Calculated properties

compound  case  theory  remark  optical charge transition level from -1 to -2 with respect to the VBM of orthorhombic-phase HfO2, positive upward [eV]  relaxation energy after the vertical transition from charge -1 to -2 [eV]  optical charge transition level from -2 to -1 with respect to the VBM of orthorhombic-phase HfO2, positive upward [eV]  relaxation energy after the vertical transition from charge -2 to -1 [eV]  total mass-weighted displacement, -1/-2 [amu^½ Å]
O interstitial near the o-HfO2(100)/a-SiO2 interface  5.6 Å into the orthorhombic HfO2 from interface 2, bonded to 3 Hf + 1 O at charge 0, bonded to 3 Hf at charge -2  DFT-HSE06  one site in one model; a metastable level; this method missed its lab check  3.73  1.91  0.43  1.40  3.5